With r2SCAN meta-GGA, we obtain for the (110) Bi12RhTa2ReO28 surface in #1 (remark: perhaps lowered by a distortion) a surface energy per unit area of 0.56 J m⁻².
Calculations on the (100) Ti3Al surface in #139 with r2SCAN meta-GGA yield a surface energy per unit area of 1.96 J m⁻².
With r2SCAN meta-GGA, we obtain for the (001) BaTh2S4 surface in #63 a surface energy per unit area of 0.59 J m⁻².
Calculations on the (210) surface of Cd2SnGeN4 in Pc with r²SCAN+rVV10 yield a surface energy per unit area of 1.75 J m⁻².
Calculations on the (01-1) K3SbO surface in #2 with r²SCAN+rVV10 (remark: perhaps lowered by a distortion) yield a surface energy per unit area of 0.42 J m⁻².
With r²SCAN+rVV10, we obtain for the (001) Ba2PdHO2 surface in #71 a surface energy per unit area of 0.71 J m⁻².
With r2SCAN meta-GGA, we obtain for the (111) surface of ZrIr in Cmcm a surface energy per unit area of 1.86 J m⁻².
With r²SCAN+rVV10, we obtain for the (10-11) surface of Zr2S in P63/mmc a surface energy per unit area of 2.01 J m⁻².